Calculated properties

YAgO₂ [P6₃/mmc] was studied in r²SCAN, where its average Bader charge of Ag equals 0.48 e, its average Bader charge of Y equals 2.23 e and its average Bader charge of O equals -1.35 e.
Ca3Cd2In [Cmmm] was studied in r²SCAN, where its average Bader charge of Ca equals 1.31 e, its average Bader charge of Cd equals -1.24 e and its average Bader charge of In equals -1.45 e.